First-principles data

At the r2SCAN meta-GGA level, MgScS$_2$I [I$\bar{4}$m2] (-0.75% biaxial strain in the (001) plane) shows an a-axis length of 4.237 Å, a lattice constant c of 14.86 Å, a crystallographic density D$_x$ of 3.240 g/cc, an average nearest-neighbor distance of 2.562 Å, a d$_{min}$(S–first shell) of 2.449 Å and a largest S–ligand distance in the first coordination shell of 2.468 Å. According to DFT (PBEsol), MnFeCoNi [Pmm2] (+0.8% biaxial strain in the (001) plane) has an a-axis length of 2.456 Å, a unit cell dimension b of 3.502 Å, a lattice constant c of 4.866 Å, a crystallographic density D$_x$ of 9.062 g/cc, an average nearest-neighbor distance of 2.387 Å and a d$_{min}$(Co–first shell) of 2.399 Å.